Computed values

La3PtGa10 [Pmmm] by r2SCAN -> electric field gradient V<sub>zz</sub> at Pt -3.42 ×10²¹ V/m², η<sub>Q</sub>(Pt) 0.36
β-PbO2 [P42/mnm], (101) surface, ending in Pb over O and, on the other side, ending in O over O by r2SCAN -> averaged surface energy E<sub>surf</sub> 0.48 J m-2, average of the principal surface stresses (mean of both faces, tension positive) -0.7 N/m
AgLaSb<sub>2</sub> [P4/nmm, no. 129], n-type carriers by r2SCAN+SOC (remark: The undoped crystal's own electrons and holes change the coefficient by 10 μV/K or more up to 10²¹ per cm³ at 300 K, up to 10²¹ at 600 K and up to 10²¹ at 900 K, and the second set's often at heavier doping and lower temperature too. Those values, of which some even have their sign reversed, hang on the overlap, and on giving electrons and holes the same relaxation time. r2SCAN can close a real gap) -> Seebeck coefficient S at T = 300 K and doping concentration 1e+18 cm⁻³ -18 μV K⁻¹, Seebeck coefficient S at T = 300 K and doping concentration 1e+19 cm⁻³ -18 μV K⁻¹, Seebeck coefficient S at T = 300 K and doping concentration 1e+20 cm⁻³ -15 μV K⁻¹, Seebeck coefficient S at T = 300 K and doping concentration 1e+21 cm⁻³ 1 μV K⁻¹
VSb2 [I4/mcm], V 2p core level, reference: vanadium, in space group 229 by r2SCAN -> binding energy E<sub>B</sub> (E<sub>F</sub> = 0) 511.84 eV, core-level shift due to final-state effects -0.70 eV
CoIr [P-6m2, no. 187] by r2SCAN -> electric field gradient V<sub>zz</sub> at Ir -0.45 ×10²¹ V/m², η<sub>Q</sub>(Ir) 0.00
V3IrPt2 [P4/mmm] by r2SCAN (remark: The state that began with all its spins parallel has lost its moments, and lies 20 meV per spin above this order in r2SCAN, which is far less than parallel spins do in the model. So its spins don't follow the model, and none of these values can be relied on) -> Weiss constant θ -648 K, minimum spin-wave velocity 44 km s⁻¹
CoNi<sub>5</sub>Pt<sub>2</sub> [C2/m, no. 12] by r2SCAN -> η<sub>Q</sub>(Co) 0.22
Ag<sub>3</sub>Ir<sub>2</sub>LiO<sub>6</sub> [C2/m, no. 12], 193Ir Mössbauer spectroscopy by r2SCAN -> nuclear quadrupole splitting of Ir -0.72 mm/s, electric field gradient V<sub>zz</sub> at Ir -4.27 ×10²¹ V/m², η<sub>Q</sub>(Ir) 0.74